DFT results

Crystal & System & Method & Remark & Formation energy of the final state from the neutral site and gas-phase H₂O [eV] \\
\hline
a regular Si-O bond near the interface of amorphous SiO2 on amorphous InGaZnO4 (model 2) & 0.8 Å into the amorphous SiO2 from interface 2, total charge 0, reaction: Si-O + H2O → Si-OH + H-O & r2SCAN+rVV10 & one path at one site in one model; an end point may not be fully relaxed; the path dips below its end; not checked against measurements & 0.42 \\
normal Al-O bond near the interface of a-Al₂O₃ on a-SiO₂ & 0.6 Å into the amorphous Al2O3 from interface 1, total charge 0, reaction: Al-O + H2O → Al-OH + H-O & RPBE & one path at one site in one model; the bonds that change differ from those named; an end point may not be fully relaxed; the path dips below its end; not checked against measurements & 0.47 \\
normal Zr-O bond near the interface of a-ZrO₂ on a-SiO₂ & 2.1 Å into the amorphous ZrO2 from interface 1, total charge 0, reaction: Zr-O + H2O → Zr-OH + H-O & RPBE & one path at one site in one model; the bonds that change differ from those named; an end point may not be fully relaxed; may include a change elsewhere in the stack; the path dips below its end; not checked against measurements & 1.28 \\
regular Si-O bond near the interface of SiO2 on Si(001) & 0.7 Å into the amorphous SiO2 from interface 1, total charge 0, reaction: among the atoms of Si-O + H2O, a step that breaks O-H and forms Si-O and O-H & r2SCAN & one path at one site in one model; not checked against measurements & 0.94 \\